We ran HSE06 + Boltzmann transport with a constant mean free path on Tl11Cd2Rb5 (#38) (after r2SCAN structural relaxation, unit cell with a < c < b) (remark: not checked against measurements; it may really have a gap in this method) and found that its transverse orbital magnetoresistance Δρ/ρ (averaged over three axes, with field times mean free path at 100 T nm) is 5.5 %, its transverse orbital magnetoresistance Δρ/ρ (averaged over three axes, with field times mean free path at 1000 T nm) is 120 %, its longitudinal orbital magnetoresistance Δρ/ρ (averaged over three axes, with field times mean free path at 100 T nm) is 4.0 % and its longitudinal orbital magnetoresistance Δρ/ρ (averaged over three axes, with field times mean free path at 1000 T nm) is 37 %.
When the A-type step on the (111) surface of nickel disilicide (unreconstructed fluorite lattice, single-height step modelled by a stepped (113) surface, terraces 5.5 Å across capped by a whole Si-Ni-Si triple layer, third most favourable edge in PBEsol with chemical potentials halfway between their limits, 4-coordinate Ni as the most undercoordinated atom, 1 Si atom missing per repeat compared with the bulk and terraces) is calculated with RPBE on rescaled PBEsol geometries (remark: such dipoles came out smaller than the few measured ones), the step dipole moment per period (positive if it lowers the work function) is 0.144 D.
When the reaction H2O* + I* → HI* + OH* on RhAl(110) is calculated with non-spin-polarized r2SCAN+rVV10//rev-vdW-DF2 (remark: the same calculation in rev-vdW-DF2 missed its lab check; these minima needn't be the lowest), the forward barrier from the local minimum just before the transition state is 1.356 eV and the reverse barrier from the local minimum just after the transition state is 0.018 eV.
When C2 dissociation (C2* → 2 C*) on the mixed N/Ti termination of TiN(100) is calculated with harmonic transition-state theory on r2SCAN+rVV10//rev-vdW-DF2 (remark: the same calculation in rev-vdW-DF2 missed its lab check on barriers), the log10 of the forward rate constant in s⁻¹ (200 °C) is -5.7, the log10 of the forward rate constant in s⁻¹ (300 °C) is -2.5, the log10 of the forward rate constant in s⁻¹ (400 °C) is -0.3 and the log10 of the backward rate constant in s⁻¹ (300 °C, per site at unit coverages) is 7.0.